Simulation summary

Calculations on a tin-on-germanium substitution (next to 3 Cu and 6 Sc) in ScCuGe (space group P31m, #157) (1/9 substitution) with r²SCAN yield a substitution energy of 1.0 eV.
With r2SCAN+D3(BJ)-ATM, we obtain for a bismuth-on-tin substitution in SrAg2SnS3Se (space group P1, #1) (1/4 substitution) (remark: doubtful: it includes the strain energy of another functional's geometry) a substitution energy of 1.5 eV.
With GGA-PBEsol, we obtain for a germanium-on-iridium substitution in L10 VIr (space group P4/mmm, #123) (1/16 substitution) a substitution energy of 0.1 eV.
Calculations on Na substituting for In (6-fold site) in In3Se4 (space group R-3m) (1 in 12) with rev-vdW-DF2 (remark: doubtful: it includes the strain energy of another functional's geometry) yield a substitution energy of -1.0 eV.